An O atom (bonded to 1 In and 2 Ga; 2.64 Å from the defect) at interstitial H (charge -1; as H on metal; nearest metals Ga at 1.5 Å, In at 3.0 Å, Ga at 3.2 Å, Ga at 3.4 Å and Ga at 3.5 Å) in underdense amorphous InGaZnO4 of density 4.75 g/cm³ was studied in r2SCAN (remark: such values missed their lab check; a learned potential made the glass; usually not the lowest form at this charge), where its quadrupole coupling C_Q of ¹⁷O equals 5.38 MHz and its field-gradient asymmetry η equals 0.28.
A C atom (bonded to H, N and C, and to Hf of the surface) of intact adsorbed pyrrole on OH-terminated m-HfO2(-111) (terminal OH: 2.3 nm⁻², bridging OH: 2.3 nm⁻²) (θ = 0.76 nm⁻²) was studied in HSE06 ΔSCF on r²SCAN+rVV10 geometries (remark: its lab check passed, but had no case like this), where its core-level C 1s binding energy (from the vacuum level of the adsorbate-free surface, calibrated to one measured line) equals 290.21 eV.
few-layer H-MoTe2 (3 layers, AbA BaB AbA stacking order) (stacking written from the bottom layer up, anion sites capitalized) was studied in rev-vdW-DF2 (remark: not checked against measurements), where its spacing between the facing atomic planes of layers 1 and 2 (from the bottom) equals 3.405 Å and its spacing between the facing atomic planes of layers 2 and 3 (from the bottom) equals 3.405 Å.
The reaction MoO2Cl2 → MoO2Cl* + Cl* at a full inhibitor layer of acetylacetone (enol) (bound by Hacac → C5H7O2* + ½ H2; 2.7 per nm²) on Cu (111), bare (10 Pa gas pressure, 1.48 nm² cell) was studied in transition-state theory on r²SCAN+rVV10 (remark: not checked against measurements; from a constrained structure, not a true saddle; the adsorbed precursor is ionized, so this holds only at about one per cell; the inhibitors move aside, over an unknown barrier; the product can fall back, so it assumes a further step that takes 1 s; the top may be a constrained point on the way into the layer; with estimated vibrations), where its log10 of the net rate per site in s⁻¹, ignoring competing reactions (250 °C) equals 4.0, its log10 of the net rate per site in s⁻¹, ignoring competing reactions (400 °C) equals 1.8 and its log10 of the net rate per site in s⁻¹, ignoring competing reactions (550 °C) equals -0.8.